The reaction Zr(tfac)4* → Zr(tfac)4(g) (tfac = trifluoroacetylacetonate) at the added Zr atom (originally bonded to 6 F) on β-ZrF4(100) plus one ZrF4 formula unit (1.54 nm² supercell) was studied in ωB97M-V//r2SCAN+rVV10 (remark: not checked against measurements; a state may be metastable; crowded by its periodic images), where its etch product desorption energy equals 2.22 eV.